Relaxed structures from a DFT study of interstitial H in amorphous Sn-Zn oxide (Sn:Zn = 1:2)

They can include metastable forms and reference structures, such as a clean host or a free molecule. Learned potentials proposed many of the starting structures, and made any amorphous part.

A periodic cell (HO88Sn22Zn44, charge +1), relaxed in r2SCAN:
155
Lattice="12.4303 0 0 0 12.4303 0 0 0 12.4303" pbc="T T T"
O 5.125 6.21 0.021
O 10.629 9.251 0.051
O 6.364 11.735 0.334
O 11.582 2.801 0.386
Zn 0.446 5.846 0.441
O 9.784 11.895 0.37
Zn 7.955 0.455 0.521
Zn 11.068 0.912 0.571
Sn 9.053 5.821 0.629
O 2.521 6.519 0.605
O 2.035 9.181 0.71
O 2.525 12.207 0.686
O 6.492 2.43 0.756
Sn 6.399 9.687 0.81
Zn 4.648 12.094 1.181
Zn 4.674 2.757 1.329
O 7.282 5.251 1.612
O 0.218 7.552 1.651
O 0.912 4.601 1.754
O 9.629 7.248 1.811
O 6.75 7.854 1.792
Sn 10.084 10.462 1.782
O 8.829 1.532 1.909
Sn 7.956 3.32 1.859
Zn 1.691 10.734 1.928
O 8.098 10.053 2.009
O 12.089 10.741 2.009
Sn 5.494 6.208 2.075
O 11.981 1.155 2.289
Sn 12.143 3.152 2.313
O 9.823 4.373 2.299
Sn 2.216 7.647 2.271
O 4.271 1.136 2.381
O 4.364 4.406 2.415
O 5.29 10.52 2.385
Zn 2.325 1.161 2.472
O 4.212 7.736 2.52
Zn 11.287 7.666 2.926
Zn 2.427 4.505 3.07
Sn 8.308 8.083 3.092
O 1.571 2.695 3.45
O 10.117 9.096 3.444
O 2.138 9.35 3.399
O 9.958 11.778 3.405
Zn 6.907 10.771 3.499
O 1.559 12.089 3.46
Zn 4.101 9.691 3.636
Zn 8.744 0.853 3.697
Sn 11.939 12.089 3.68
O 7.34 3.287 3.781
O 2.27 6.341 3.874
Zn 5.121 0.762 4.145
O 11.561 3.528 4.187
Zn 5.46 3.885 4.169
Sn 10.12 5.11 4.152
O 5.553 5.918 4.199
O 8.52 6.428 4.237
O 11.603 6.372 4.246
O 6.972 12.415 4.422
O 7.459 9.211 4.479
O 4.163 11.597 4.834
Zn 3.932 6.875 4.903
O 4.888 2.371 5.133
Zn 1.195 9.487 5.06
O 11.992 10.596 5.121
Zn 2.374 12.364 5.173
O 11.988 0.876 5.33
Zn 10.141 9.72 5.328
Zn 0.729 6.124 5.374
O 4.31 8.843 5.391
Sn 0.615 2.695 5.472
Zn 7.11 5.869 5.452
O 8.848 1.304 5.618
Zn 8.043 3.092 5.689
O 1.599 4.423 5.793
Zn 6.231 8.762 5.81
O 9.542 4.438 5.868
O 0.96 7.94 6.167
O 2.079 1.494 6.257
Sn 7.66 12.141 6.345
O 2.089 10.729 6.428
O 9.139 10.878 6.533
Zn 10.529 1.42 6.634
O 6.747 4.28 6.595
O 10.14 8.212 6.592
Zn 3.973 2.063 6.712
Sn 4.134 10.697 6.677
O 6.725 7.234 6.817
O 6.233 10.635 6.768
Zn 0.136 11.457 6.813
O 3.628 6.403 6.935
O 11.762 2.914 7.088
Zn 2.802 4.684 7.247
O 11.945 5.961 7.372
Zn 2.617 8.071 7.363
Zn 8.61 7.529 7.545
O 4.054 0.14 7.625
Sn 10.608 4.496 7.689
Sn 11.832 7.957 7.655
O 9.069 3.069 7.92
O 7.191 0.748 7.989
Zn 5.232 6.662 7.978
O 11.875 9.971 8.022
O 4.213 9.235 8.118
O 3.437 3.191 8.198
Zn 10.082 10.832 8.235
O 10.088 0.425 8.307
Zn 2.252 0.618 8.29
O 9.031 5.741 8.293
Sn 7.491 4.486 8.435
O 0.493 12.384 8.442
Zn 6.288 9.599 8.554
O 1.231 8.048 8.796
Zn 5.478 0.431 8.963
O 7.741 8.499 9.015
Sn 8.652 1.573 9.256
O 6.101 5.646 9.329
Zn 1.032 10.016 9.26
Zn 11.703 0.969 9.482
O 10.619 7.891 9.553
H 3.771 8.282 9.602
O 11.203 4.538 9.706
O 5.878 11.089 9.713
O 7.455 3.159 9.893
Zn 1.952 6.632 9.998
O 2.626 11.067 10.004
O 9.465 10.558 10.051
O 2.019 1.419 10.171
O 4.929 1.755 10.219
Sn 3.316 2.95 10.223
O 3.743 7.485 10.163
O 10.297 1.983 10.404
O 2.559 4.838 10.395
Zn 11.319 6.348 10.362
Sn 9.006 8.592 10.572
Zn 4.315 10.437 10.582
Zn 7.499 11.263 10.8
O 7.809 0.729 10.903
Zn 6.452 6.307 11.079
O 0.346 10.302 11.104
Zn 6.43 2.279 11.285
O 0.481 7.097 11.305
Zn 10.878 11.084 11.271
Sn 1.601 12.186 11.317
O 12.122 0.308 11.388
Sn 10.536 3.663 11.389
O 8.326 6.801 11.435
O 7.65 9.53 11.696
Zn 3.764 7.819 12.144
O 4.759 9.431 12.129
O 3.594 3.167 12.224
Zn 3.42 5.047 12.239
O 10.914 5.551 12.196
O 8.764 3.922 12.323
Sn 0.195 8.783 12.397

A periodic cell (HO88Sn22Zn44, charge +1), relaxed in HSE06:
155
Lattice="12.4303 0 0 0 12.4303 0 0 0 12.4303" pbc="T T T"
O 5.129 6.219 0.022
O 10.671 9.272 0.126
O 6.393 11.726 0.349
O 11.551 2.808 0.402
Zn 0.43 5.847 0.449
O 9.802 11.893 0.398
Zn 7.982 0.463 0.521
Zn 11.101 0.902 0.56
Sn 9.044 5.821 0.635
O 2.517 6.522 0.601
O 6.5 2.45 0.745
O 2.023 9.172 0.722
O 2.511 12.195 0.674
Sn 6.422 9.687 0.827
Zn 4.673 12.079 1.201
Zn 4.679 2.758 1.311
O 7.265 5.256 1.591
O 0.939 4.564 1.711
O 0.229 7.542 1.66
O 9.61 7.257 1.8
O 6.749 7.864 1.816
Sn 10.101 10.468 1.81
O 8.804 1.548 1.927
Sn 7.947 3.333 1.856
Zn 1.675 10.733 1.931
O 8.119 10.049 2.011
Sn 5.498 6.212 2.068
O 12.092 10.753 2.061
O 12.026 1.141 2.271
Sn 12.196 3.123 2.299
O 9.765 4.407 2.292
Sn 2.219 7.646 2.263
O 4.277 1.133 2.371
O 4.374 4.414 2.398
O 5.313 10.516 2.399
Zn 2.332 1.143 2.471
O 4.208 7.722 2.499
Zn 11.27 7.655 2.907
Zn 2.439 4.512 3.035
Sn 8.315 8.085 3.093
O 1.581 2.696 3.443
O 10.117 9.096 3.449
O 2.143 9.337 3.394
O 9.976 11.79 3.413
Zn 6.93 10.766 3.508
O 1.564 12.09 3.473
Zn 4.101 9.688 3.633
Zn 8.75 0.853 3.707
Sn 11.95 12.101 3.69
O 7.34 3.306 3.773
O 2.27 6.342 3.854
Zn 5.128 0.762 4.148
O 11.566 3.539 4.132
Zn 5.46 3.881 4.148
Sn 10.113 5.102 4.133
O 5.55 5.92 4.182
O 8.534 6.433 4.228
O 11.584 6.364 4.231
O 6.979 12.405 4.443
O 7.471 9.203 4.479
O 4.164 11.602 4.846
Zn 3.933 6.875 4.889
O 4.884 2.376 5.125
Zn 1.195 9.492 5.054
O 12.001 10.622 5.14
Zn 2.372 12.365 5.184
O 11.969 0.924 5.29
Zn 0.722 6.137 5.343
Zn 10.149 9.732 5.336
Zn 7.112 5.867 5.426
O 4.313 8.84 5.385
Sn 0.6 2.707 5.453
O 8.84 1.302 5.63
Zn 8.051 3.098 5.678
O 1.564 4.429 5.788
O 9.566 4.426 5.849
Zn 6.229 8.776 5.804
O 2.061 1.512 6.237
O 0.949 7.943 6.167
O 2.1 10.724 6.42
Sn 7.665 12.145 6.354
O 9.132 10.886 6.547
Zn 10.531 1.426 6.636
O 6.762 4.286 6.6
O 10.153 8.234 6.615
Zn 3.961 2.066 6.697
Sn 4.133 10.708 6.676
O 6.733 7.234 6.786
O 6.226 10.65 6.768
O 3.621 6.383 6.933
Zn 0.165 11.409 6.854
O 11.759 2.935 7.066
Zn 2.756 4.675 7.253
O 11.927 5.97 7.402
Zn 2.623 8.062 7.357
Zn 8.61 7.524 7.536
O 4.04 0.142 7.62
Sn 10.608 4.497 7.686
Sn 11.838 7.955 7.657
O 9.082 3.067 7.921
Zn 5.261 6.596 7.918
O 7.203 0.74 7.994
O 4.201 9.247 8.097
O 11.882 9.956 8.06
O 3.384 3.167 8.196
O 10.086 0.427 8.317
Zn 2.235 0.679 8.274
O 9.028 5.73 8.268
Zn 10.079 10.827 8.252
Sn 7.51 4.472 8.426
O 0.493 12.416 8.43
Zn 6.256 9.615 8.551
O 1.227 8.026 8.788
Zn 5.473 0.432 8.956
O 7.706 8.497 8.995
Sn 8.661 1.574 9.257
O 6.119 5.627 9.31
Zn 1.041 9.966 9.308
Zn 11.696 0.965 9.493
O 10.582 7.885 9.564
H 3.766 8.289 9.599
O 11.166 4.535 9.714
O 5.862 11.094 9.727
O 7.479 3.158 9.88
Zn 1.952 6.64 10.029
O 2.616 11.044 10.042
O 9.458 10.53 10.067
O 2.04 1.411 10.191
O 4.943 1.794 10.187
Sn 3.316 2.948 10.222
O 3.718 7.526 10.196
O 10.291 1.99 10.413
O 2.577 4.833 10.373
Zn 11.289 6.348 10.372
Sn 8.956 8.575 10.537
Zn 4.315 10.445 10.623
Zn 7.481 11.261 10.816
O 7.82 0.727 10.896
Zn 6.45 6.283 11.068
O 0.344 10.286 11.129
Zn 6.444 2.282 11.271
O 0.459 7.102 11.31
Zn 10.869 11.039 11.305
Sn 1.6 12.182 11.315
O 12.131 0.29 11.377
Sn 10.519 3.664 11.398
O 8.32 6.798 11.438
O 7.644 9.512 11.698
O 3.604 3.177 12.207
Zn 3.429 5.059 12.22
O 10.899 5.543 12.205
Zn 3.782 7.836 12.17
O 4.771 9.455 12.175
O 8.759 3.935 12.32
Sn 0.2 8.771 12.412

A periodic cell (HO88Sn22Zn44, charge +1), relaxed in r2SCAN:
155
Lattice="12.4303 0 0 0 12.4303 0 0 0 12.4303" pbc="T T T"
O 5.237 6.205 0.075
O 10.622 9.228 0.067
Zn 3.564 5.039 0.228
O 11.598 2.817 0.392
O 6.39 11.755 0.354
O 9.874 11.925 0.38
Zn 8.055 0.395 0.502
Zn 0.437 5.861 0.464
O 2.519 6.555 0.531
Zn 11.22 0.902 0.57
Sn 9.08 5.842 0.645
O 2.571 12.154 0.637
O 2.018 9.204 0.734
O 6.456 2.544 0.756
Sn 6.372 9.662 0.796
Zn 4.591 12.059 1.077
Zn 4.652 2.77 1.313
O 7.356 5.266 1.708
O 0.237 7.542 1.668
O 0.908 4.594 1.762
O 6.786 7.852 1.827
Sn 10.094 10.478 1.788
O 8.805 1.535 1.888
Sn 7.959 3.323 1.877
O 9.682 7.199 1.892
Zn 1.714 10.757 1.941
O 8.112 10.057 2.007
O 12.1 10.779 1.995
Sn 5.55 6.211 2.146
O 4.218 4.522 2.159
O 4.248 1.149 2.31
O 11.995 1.223 2.335
O 9.922 4.324 2.344
Sn 2.248 7.658 2.253
Sn 12.043 3.229 2.353
O 5.288 10.527 2.356
O 4.242 7.737 2.474
Zn 2.341 1.246 2.609
Zn 11.344 7.701 2.978
Zn 2.403 4.533 3.131
Sn 8.343 8.106 3.108
O 2.153 9.348 3.401
O 9.964 11.811 3.394
O 1.579 2.765 3.544
O 10.141 9.117 3.455
Zn 6.899 10.77 3.48
O 1.566 12.118 3.456
Zn 4.132 9.632 3.586
Zn 8.732 0.875 3.684
Sn 11.943 12.114 3.68
O 7.443 3.25 3.832
O 2.294 6.357 3.892
Zn 5.12 0.753 4.082
Sn 10.13 5.156 4.187
O 5.521 5.832 4.239
O 11.579 3.564 4.275
O 8.504 6.446 4.27
O 11.637 6.388 4.283
O 6.975 12.426 4.394
O 7.453 9.217 4.482
Zn 5.687 3.874 4.551
O 4.161 11.604 4.787
O 4.83 2.327 5.107
Zn 3.899 6.814 5.063
Zn 1.201 9.479 5.059
O 11.991 10.592 5.082
Zn 2.379 12.383 5.187
O 4.352 8.825 5.339
O 12.026 0.873 5.357
Zn 0.751 6.109 5.439
Zn 10.152 9.71 5.357
Sn 0.646 2.732 5.54
Zn 7.108 5.985 5.538
O 8.89 1.28 5.618
Zn 8.192 3.095 5.768
Zn 6.251 8.709 5.821
O 9.563 4.518 5.918
O 1.618 4.445 5.97
O 0.93 7.946 6.176
O 2.088 1.498 6.3
Sn 7.666 12.149 6.313
O 2.089 10.75 6.399
O 6.761 4.271 6.526
O 9.127 10.87 6.533
Zn 10.568 1.387 6.643
O 10.097 8.166 6.58
Sn 4.154 10.66 6.595
Zn 3.958 2.042 6.729
O 6.26 10.633 6.722
Zn 0.109 11.482 6.762
O 3.594 6.448 7.038
O 6.668 7.253 6.952
O 11.749 2.905 7.144
O 11.911 5.963 7.421
Zn 2.559 8.106 7.424
O 4.082 0.098 7.58
Zn 2.686 4.776 7.564
Zn 8.61 7.488 7.613
Sn 10.587 4.489 7.737
Sn 11.792 7.962 7.653
O 9.014 3.067 7.898
O 11.809 9.989 7.938
O 7.179 0.681 7.998
O 4.172 9.233 8.027
O 3.746 3.254 8.228
Zn 10.054 10.85 8.24
Zn 2.3 0.34 8.323
O 10.086 0.436 8.31
Sn 7.386 4.504 8.427
O 8.991 5.694 8.38
Zn 5.005 6.982 8.355
O 0.464 12.356 8.426
Zn 6.56 9.71 8.467
O 1.143 8.135 8.798
Zn 5.459 0.272 8.972
O 7.816 8.495 9.076
Sn 8.627 1.559 9.239
Zn 0.922 10.083 9.202
O 6.054 5.671 9.37
Zn 11.71 0.981 9.478
H 1.122 4.601 9.588
O 2.054 4.886 9.592
O 10.625 7.884 9.555
O 11.307 4.518 9.735
O 5.76 10.923 9.684
O 7.373 3.122 9.847
O 2.602 11 9.867
O 2.075 1.349 10.114
Sn 3.456 2.77 10.128
Zn 2.029 6.899 10.058
O 3.828 7.592 10.093
Zn 4.16 9.733 10.106
O 9.543 10.573 10.061
O 4.974 1.517 10.339
O 10.279 2.004 10.383
Zn 11.337 6.359 10.363
Sn 9.075 8.662 10.636
O 7.829 0.697 10.904
Zn 7.206 11.29 10.89
Zn 6.526 6.314 11.091
O 0.345 10.306 11.115
Zn 6.478 2.222 11.314
O 0.487 7.112 11.318
Zn 10.915 11.145 11.257
Sn 1.675 12.087 11.279
O 12.215 0.338 11.362
Sn 10.54 3.66 11.403
O 8.367 6.855 11.487
O 7.689 9.588 11.728
O 3.606 3.313 12.013
Zn 3.909 7.737 12.084
O 4.779 9.417 12.064
O 10.925 5.555 12.199
O 8.769 3.947 12.34
Sn 0.198 8.796 12.42

A periodic cell (HO88Sn22Zn44, charge +1), relaxed in HSE06:
155
Lattice="12.4303 0 0 0 12.4303 0 0 0 12.4303" pbc="T T T"
Sn 0.208 8.79 0.01
O 5.244 6.211 0.073
O 10.673 9.263 0.14
Zn 3.578 5.049 0.212
O 11.585 2.822 0.399
O 6.412 11.744 0.367
O 9.883 11.923 0.416
Zn 8.077 0.39 0.504
Zn 0.433 5.868 0.461
O 2.516 6.558 0.528
Zn 11.236 0.898 0.575
Sn 9.076 5.844 0.633
O 2.579 12.117 0.642
O 6.468 2.575 0.744
O 2.01 9.202 0.751
Sn 6.395 9.658 0.805
Zn 4.601 12.036 1.096
Zn 4.665 2.772 1.3
O 0.901 4.581 1.739
O 7.355 5.271 1.687
O 0.253 7.538 1.678
O 6.784 7.856 1.844
Sn 10.116 10.482 1.82
O 8.779 1.547 1.899
Sn 7.962 3.336 1.876
O 9.667 7.2 1.871
O 8.134 10.044 2.002
Zn 1.7 10.759 1.967
O 12.104 10.817 2.039
O 4.223 4.529 2.135
Sn 5.555 6.209 2.138
Sn 2.254 7.659 2.245
O 4.258 1.154 2.306
O 11.978 1.234 2.348
Sn 12.056 3.224 2.349
O 9.901 4.33 2.343
O 5.314 10.517 2.363
O 4.24 7.72 2.46
Zn 2.364 1.257 2.65
Zn 11.329 7.675 2.957
Zn 2.398 4.545 3.096
Sn 8.352 8.102 3.099
O 2.162 9.337 3.401
O 9.972 11.81 3.413
O 1.568 2.781 3.531
O 10.147 9.108 3.45
Zn 6.927 10.765 3.479
O 1.563 12.139 3.473
Zn 4.141 9.611 3.569
Zn 8.739 0.874 3.688
Sn 11.945 12.136 3.695
O 7.442 3.271 3.822
O 2.296 6.362 3.872
Zn 5.127 0.758 4.1
Sn 10.123 5.145 4.177
O 5.517 5.822 4.22
O 8.513 6.442 4.25
O 11.577 3.569 4.251
O 11.618 6.373 4.27
O 6.985 12.418 4.405
O 7.475 9.207 4.471
Zn 5.689 3.86 4.558
O 4.158 11.61 4.788
O 4.834 2.323 5.138
Zn 3.9 6.808 5.056
Zn 1.203 9.487 5.058
O 12.003 10.614 5.087
Zn 2.374 12.377 5.207
O 4.361 8.828 5.33
O 12.011 0.896 5.354
Zn 0.746 6.12 5.413
Zn 10.161 9.721 5.356
Sn 0.633 2.745 5.528
Zn 7.109 5.975 5.513
O 8.882 1.283 5.623
Zn 8.198 3.1 5.76
Zn 6.259 8.721 5.802
O 9.573 4.515 5.907
O 1.591 4.453 5.968
O 0.919 7.948 6.17
O 2.068 1.52 6.254
Sn 7.677 12.152 6.31
O 2.109 10.736 6.411
O 6.773 4.27 6.532
O 9.13 10.886 6.534
O 10.103 8.178 6.581
Sn 4.168 10.661 6.572
Zn 10.562 1.409 6.651
Zn 3.901 2.051 6.738
O 6.263 10.65 6.704
Zn 0.117 11.483 6.774
O 6.669 7.249 6.915
O 3.578 6.449 7.034
O 11.743 2.933 7.124
O 11.888 5.98 7.447
Zn 2.564 8.117 7.423
O 4.081 0.084 7.578
Zn 2.618 4.791 7.593
Zn 8.606 7.485 7.593
Sn 11.791 7.971 7.64
Sn 10.585 4.499 7.733
O 9.031 3.068 7.902
O 11.792 9.988 7.933
O 7.214 0.673 7.996
O 4.214 9.247 8.006
Zn 10.044 10.855 8.25
O 10.103 0.444 8.324
O 3.679 3.245 8.267
Zn 5.018 6.943 8.314
Zn 2.346 0.212 8.425
Sn 7.401 4.494 8.417
O 8.983 5.688 8.355
Zn 6.482 9.693 8.449
O 0.484 12.34 8.442
O 1.133 8.159 8.779
Zn 5.491 0.258 8.944
O 7.78 8.5 9.039
Sn 8.648 1.562 9.24
Zn 0.884 10.084 9.217
O 6.073 5.659 9.351
Zn 11.722 0.959 9.502
H 1.039 4.697 9.543
O 1.968 4.975 9.546
O 10.591 7.884 9.552
O 11.272 4.526 9.738
O 5.755 10.921 9.694
O 7.389 3.117 9.827
O 2.59 10.994 9.89
Sn 3.479 2.698 10.14
Zn 2.013 6.933 10.053
O 3.815 7.629 10.1
Zn 4.158 9.731 10.123
O 9.552 10.544 10.072
O 2.103 1.296 10.176
O 5.013 1.499 10.324
O 10.286 2.014 10.389
Zn 11.319 6.37 10.368
Sn 9.021 8.648 10.581
O 7.851 0.691 10.896
Zn 7.19 11.289 10.905
Zn 6.523 6.293 11.081
O 0.36 10.293 11.138
Zn 6.511 2.218 11.306
O 0.466 7.136 11.322
Zn 10.899 11.094 11.311
Sn 1.662 12.048 11.318
O 12.217 0.308 11.377
Sn 10.542 3.662 11.407
O 8.363 6.853 11.477
O 7.691 9.569 11.725
O 3.619 3.325 11.978
Zn 3.922 7.745 12.09
O 4.799 9.422 12.095
O 10.918 5.551 12.2
O 8.781 3.957 12.338

A periodic cell (HO88Sn22Zn44, charge +1), relaxed in r2SCAN:
155
Lattice="12.4303 0 0 0 12.4303 0 0 0 12.4303" pbc="T T T"
O 5.272 6.146 0.009
O 10.583 9.249 0.023
Zn 2.685 4.702 0.146
Sn 0.168 8.832 0.057
O 6.348 11.715 0.299
O 11.565 2.832 0.386
O 9.786 11.923 0.352
Zn 7.942 0.467 0.507
Zn 11.07 0.936 0.545
Zn 0.235 5.91 0.561
O 2.603 6.532 0.597
O 6.488 2.445 0.744
Sn 9.052 5.835 0.69
Sn 6.328 9.63 0.727
O 2.554 12.183 0.706
O 2.017 9.202 0.757
Zn 4.645 12.106 1.148
Zn 4.68 2.77 1.331
O 1.07 4.554 1.591
O 7.306 5.257 1.685
O 0.216 7.557 1.718
O 6.76 7.846 1.754
Sn 10.044 10.489 1.766
O 8.834 1.54 1.883
Sn 7.95 3.323 1.866
O 9.662 7.272 1.851
Sn 5.49 6.181 2.049
O 8.067 10.066 1.961
Zn 1.717 10.722 1.974
O 12.075 10.682 1.974
O 12.067 1.127 2.222
Sn 2.266 7.664 2.245
Sn 12.272 3.121 2.266
O 9.794 4.415 2.288
O 5.239 10.483 2.299
Zn 2.367 1.136 2.432
O 4.313 1.126 2.393
O 4.364 4.39 2.442
O 4.25 7.727 2.557
Zn 11.3 7.765 3.013
Sn 8.289 8.111 3.078
Zn 2.48 4.51 3.222
O 1.626 2.699 3.391
O 2.163 9.334 3.435
Zn 6.857 10.801 3.413
O 9.979 11.821 3.369
O 1.575 12.082 3.449
O 10.081 9.154 3.461
Zn 8.739 0.876 3.68
Zn 4.122 9.699 3.652
Sn 11.958 12.09 3.654
O 7.334 3.226 3.782
O 2.275 6.365 3.867
O 11.647 3.599 4.095
Sn 10.143 5.151 4.123
Zn 5.128 0.799 4.177
Zn 5.482 3.885 4.225
O 5.563 5.913 4.202
O 11.631 6.408 4.26
O 8.54 6.479 4.266
O 7.407 9.255 4.426
O 6.982 12.414 4.395
O 4.206 11.585 4.835
Zn 3.955 6.898 4.912
Zn 1.232 9.475 5.101
O 12.017 10.61 5.116
O 11.964 0.934 5.247
O 4.894 2.38 5.205
Zn 2.414 12.364 5.157
Zn 10.158 9.749 5.343
Sn 0.633 2.707 5.45
Zn 0.749 6.148 5.402
O 4.344 8.868 5.42
Zn 7.104 5.921 5.46
O 8.868 1.306 5.605
Zn 8.077 3.106 5.678
O 1.663 4.432 5.719
O 9.598 4.413 5.82
Zn 6.269 8.774 5.807
O 2.098 1.517 6.16
O 0.999 7.949 6.234
Sn 7.676 12.169 6.319
O 2.114 10.755 6.424
Zn 10.563 1.421 6.619
O 6.775 4.302 6.56
O 10.174 8.234 6.592
O 9.131 10.876 6.552
Sn 4.157 10.669 6.683
Zn 3.906 2.07 6.765
O 6.265 10.647 6.767
Zn 0.171 11.45 6.81
O 3.672 6.436 6.927
O 6.746 7.278 6.852
O 11.782 2.939 7.054
Zn 2.866 4.711 7.192
O 11.958 5.954 7.348
Zn 8.65 7.54 7.548
Zn 2.633 8.032 7.509
O 4.07 0.124 7.634
Sn 10.613 4.498 7.67
Sn 11.842 7.948 7.675
O 9.074 3.077 7.891
O 7.192 0.75 7.981
O 11.926 9.976 8.042
Zn 5.224 6.881 8.073
O 3.421 3.259 8.244
O 4.174 9.25 8.185
Zn 10.127 10.862 8.233
O 0.47 0.087 8.331
O 10.099 0.448 8.292
O 9.041 5.744 8.252
Zn 2.321 0.361 8.426
Sn 7.48 4.517 8.406
Zn 6.602 9.778 8.525
O 1.203 7.971 8.88
Zn 5.478 0.462 8.994
O 7.837 8.504 9.041
Sn 8.657 1.583 9.234
O 6.135 5.703 9.331
Zn 1.01 9.917 9.329
Zn 11.731 1.009 9.476
O 10.655 7.897 9.541
O 11.169 4.557 9.711
O 5.844 11.094 9.678
O 7.496 3.201 9.878
O 2.572 11.031 9.925
O 3.783 7.056 10.013
O 9.515 10.588 10.041
H 4.12 6.152 10.123
Zn 1.833 6.544 10.109
O 2.074 1.325 10.195
O 4.95 1.842 10.211
Zn 4.26 10.046 10.173
Sn 3.267 2.929 10.266
O 10.295 1.98 10.41
Zn 11.298 6.359 10.389
O 2.3 4.701 10.563
Sn 9.088 8.649 10.622
O 7.791 0.757 10.886
Zn 7.378 11.307 10.859
Zn 6.604 6.272 11.101
O 0.353 10.314 11.159
Zn 6.461 2.35 11.272
Zn 10.893 11.149 11.254
O 12.157 0.328 11.374
Sn 10.492 3.672 11.383
O 0.426 7.13 11.404
Sn 1.627 12.125 11.352
O 8.431 6.834 11.46
O 7.66 9.562 11.674
O 4.775 9.259 11.903
Zn 3.937 7.557 12.024
O 10.885 5.545 12.217
O 3.429 2.998 12.314
O 8.732 3.952 12.322

A periodic cell (HO88Sn22Zn44, charge +1), relaxed in HSE06:
155
Lattice="12.4303 0 0 0 12.4303 0 0 0 12.4303" pbc="T T T"
O 5.274 6.169 0.019
Zn 2.684 4.713 0.108
Sn 0.179 8.811 0.064
O 10.639 9.283 0.103
O 6.372 11.705 0.315
O 11.547 2.837 0.395
O 9.8 11.922 0.384
Zn 7.967 0.467 0.508
Zn 11.1 0.926 0.539
Zn 0.218 5.908 0.568
O 2.592 6.536 0.607
O 6.499 2.466 0.733
Sn 9.041 5.834 0.682
Sn 6.349 9.634 0.742
O 2.548 12.164 0.704
O 2.005 9.194 0.775
Zn 4.658 12.089 1.163
Zn 4.689 2.774 1.314
O 1.069 4.533 1.558
O 7.295 5.26 1.657
O 0.226 7.549 1.724
O 9.645 7.278 1.824
O 6.755 7.857 1.775
Sn 10.069 10.495 1.795
O 8.805 1.552 1.904
Sn 7.945 3.333 1.862
Sn 5.495 6.185 2.047
O 8.092 10.058 1.957
Zn 1.693 10.723 1.988
O 12.08 10.722 2.038
O 12.08 1.13 2.222
Sn 2.265 7.665 2.245
Sn 12.294 3.106 2.254
O 9.759 4.432 2.286
O 5.265 10.479 2.313
O 4.322 1.128 2.384
O 4.372 4.399 2.428
Zn 2.381 1.132 2.456
O 4.242 7.706 2.563
Zn 11.281 7.74 2.989
Sn 8.3 8.114 3.066
Zn 2.478 4.522 3.17
O 1.626 2.713 3.377
O 2.167 9.325 3.438
Zn 6.89 10.796 3.416
O 9.99 11.823 3.387
O 10.088 9.147 3.457
O 1.576 12.094 3.464
Zn 8.747 0.871 3.693
Zn 4.118 9.71 3.653
Sn 11.964 12.107 3.668
O 7.334 3.262 3.774
O 2.268 6.363 3.851
O 11.648 3.608 4.054
Sn 10.14 5.137 4.111
Zn 5.139 0.802 4.18
Zn 5.471 3.877 4.202
O 5.564 5.91 4.188
O 8.56 6.478 4.233
O 11.608 6.399 4.254
O 7.435 9.246 4.419
O 6.99 12.403 4.416
O 4.199 11.597 4.837
Zn 3.955 6.91 4.877
Zn 1.237 9.483 5.109
O 12.029 10.636 5.133
O 11.944 0.975 5.222
O 4.899 2.383 5.207
Zn 2.404 12.372 5.174
Zn 10.171 9.761 5.342
Sn 0.614 2.723 5.434
Zn 7.129 5.898 5.413
Zn 0.741 6.171 5.379
O 4.349 8.874 5.418
O 8.854 1.308 5.619
Zn 8.072 3.11 5.668
O 1.615 4.445 5.724
O 9.603 4.415 5.811
Zn 6.272 8.796 5.789
O 2.086 1.553 6.117
O 1.004 7.953 6.245
Sn 7.683 12.165 6.329
O 2.128 10.759 6.426
Zn 10.558 1.432 6.624
O 6.788 4.313 6.579
O 10.195 8.255 6.609
O 9.139 10.893 6.553
Sn 4.162 10.691 6.668
Zn 3.884 2.071 6.756
O 6.779 7.271 6.785
O 6.26 10.661 6.756
Zn 0.19 11.426 6.843
O 3.666 6.417 6.921
O 11.773 2.962 7.034
Zn 2.804 4.701 7.196
O 11.94 5.968 7.381
Zn 8.66 7.538 7.532
Zn 2.677 8.032 7.546
O 4.064 0.129 7.629
Sn 10.614 4.504 7.669
Sn 11.858 7.954 7.674
O 9.091 3.075 7.901
Zn 5.304 6.692 7.921
O 7.216 0.743 7.985
O 11.927 9.97 8.069
O 3.405 3.263 8.244
O 9.037 5.735 8.239
O 4.196 9.31 8.176
Zn 10.115 10.854 8.246
O 0.486 0.114 8.323
O 10.107 0.448 8.305
Sn 7.511 4.487 8.408
Zn 2.339 0.323 8.483
Zn 6.459 9.722 8.519
O 1.203 7.965 8.877
Zn 5.49 0.46 8.98
O 7.783 8.504 9
Sn 8.674 1.576 9.241
O 6.137 5.66 9.315
Zn 1.002 9.891 9.364
Zn 11.736 0.999 9.487
O 10.616 7.896 9.545
O 11.134 4.556 9.718
O 5.835 11.099 9.692
O 7.519 3.186 9.875
O 2.558 11.035 9.95
H 4.144 6.243 10.101
Zn 1.826 6.538 10.133
O 3.731 7.115 10.068
O 9.513 10.553 10.055
O 2.093 1.312 10.235
O 4.956 1.862 10.177
Zn 4.253 10.082 10.227
Sn 3.267 2.924 10.255
O 10.298 1.985 10.418
Zn 11.262 6.361 10.395
O 2.277 4.676 10.541
Sn 9.019 8.626 10.56
O 7.806 0.747 10.882
Zn 7.367 11.297 10.863
Zn 6.588 6.248 11.093
O 0.369 10.3 11.186
Zn 6.462 2.333 11.259
Zn 10.88 11.091 11.3
O 12.158 0.299 11.371
Sn 10.485 3.669 11.39
O 8.418 6.824 11.448
O 0.402 7.129 11.405
Sn 1.619 12.118 11.373
O 7.653 9.537 11.671
O 4.778 9.287 11.951
Zn 3.938 7.578 12.052
O 10.871 5.538 12.222
O 3.468 3.025 12.282
O 8.736 3.958 12.32
